Computed values

[rev-vdW-DF2] bare w-ZnO(10-10), ordered monolayer of the alcohol C4H10O (R-OH → RO* + H*, R = butyl, H* on a surface anion), 1-molecule cell, 2.98 molecules/nm² (remark: this kind of calculation missed its lab check; such changes were mostly too negative): work function change upon coating (vacuum level shift, no band bending) = -0.47 eV
[r2SCAN] diamond cubic Si [Fd-3m], Sn on Si's site next to interstitial N, net spin 0 μB at charge +1 and 1 μB at charge 0 (remark: from an extrapolated curve; such barriers missed their lab check, and real ones can be far lower): classical electron capture barrier at charge +1 from the configuration coordinate diagram = 0.37 eV
[r2SCAN+rVV10//rev-vdW-DF2] CH3N* → CH2N* + H* on the Al-terminated D0₂₃ ZrAl3(110) surface (remark: the same calculation in rev-vdW-DF2 missed its lab check): energy barrier for the surface reaction from the adsorbed initial state = 1.12 eV
[r2SCAN] a-In–Ga–Zn–O with cation ratio In:Ga:Zn = 3:2:1, O atom (bonded to 2 In and 2 Ga; 3.71 Å from the defect) at an O vacancy holding two H (charge 0; as two H on metals; the missing O was bonded to 2 In and 1 Ga; nearest metals Ga at 2.0 Å, In at 2.0 Å, In at 2.2 Å, Ga at 3.2 Å and Ga at 3.4 Å) (remark: not checked against measurements; a learned potential made the glass; with the core hole its sign may differ): initial-state contribution to the O 1s binding energy shift from the average over O atoms in the defect-free film = 0.21 eV, O 1s binding energy shift in the initial-state approximation, relative to the same atom without the defect = -0.08 eV
[HSE06] β-gallia [No. 12], O monovacancy adjacent to a S dopant on an O site, O sites with 3 Ga ligands, mean bond length 1.91 Å, and 4 Ga ligands, mean bond length 2.01 Å, net spin moment 0 μB when the charge is +2 and 1 μB when it is +1, metastable geometry at charge +1 (remark: one charge is never the lowest (negative U)): double donor level (2+/+) above Ev = 4.06 eV, double donor level (2+/+) below Ec = 0.15 eV
[r2SCAN molecular dynamics] initially bare amorphous HfO2, then modified (O replaced by 2 F: 2.5 per nm²), recoil ejection of HfF from the surface, kick along the outward normal to the group HfF as a whole with ligands that it shared with its neighbours, which has 3 Hf-O, 3 Hf-F and 1 F-Hf bonds to the surface and whose Hf lies 2.83 Å below the highest atom, 1.19 nm² cell at 0 K (remark: not checked against measurements; may be off, as the trajectory didn't conserve energy well; it passes close to another atom; a learned potential made the glass; the threshold for a recoil of one of its atoms alone could be quite different): threshold kick energy for the Hf to escape as HfF4 = 17.5 eV
[harmonic transition-state theory on optB88-vdW//rev-vdW-DF2] cleavage of CH2CHCH2* into CH2CCH2* + H* on a δ-Ni2Si(100) slab (cell axes b < a < c) terminated by Ni and pre-covered by 1.9 Cl per nm², periodic surface cell of 1.05 square nanometres (remark: the same calculation in rev-vdW-DF2 missed its lab check on clean surfaces' barriers; the layer rearranges into a higher form than its reference, and a lower one may exist): log10 kb (s⁻¹ per site, unit coverages) at 300 °C = 10.6
[ωB97M-V/SMD//B3LYP-D4] aqueous cleavage of the Si-O bond of Si(CH=CH2)(CH3)2-OSiH3 (a cluster model of a silylated oxide or low-k film) by water (helped by H3PO4), 3 added explicit waters, c(etchant) = 1 mol/L, along the associative path (remark: this method missed its lab check): ΔE_elec of the reactant complex vs. separated reactants = -41.2 kJ mol⁻¹, electronic energy of the first transition state (Si–O bond formation with 2 hydrogen transfers) with respect to the isolated reactants = 42.0 kJ mol⁻¹, electronic energy change on forming the intermediate adduct from the isolated reactants = 34.5 kJ mol⁻¹, E_elec of transition state TS2 (Si–O cleavage with 2-fold H transfer) relative to the sum of the isolated reactant energies = 43.2 kJ mol⁻¹, product complex (PC) electronic energy relative to infinitely separated reactants = -25.6 kJ mol⁻¹